A surface Mo atom (bonded to 10 Mo, and to F and C of the adsorbate; level with the adsorbate-free surface's top heavy atom) beside intact adsorbed hexafluorobutadiene on pristine Mo(110) (areal coverage of 0.89 per square nanometer) was studied in r2SCAN+rVV10 (remark: at best metastable, as a reacted form is lower), where its shortest bond length Mo-Mo equals 2.66 Å, its longest bond length Mo-Mo equals 3.17 Å, its bond length Mo-F (to the adsorbate) equals 2.34 Å and its bond length Mo-C (to the adsorbate) equals 2.69 Å.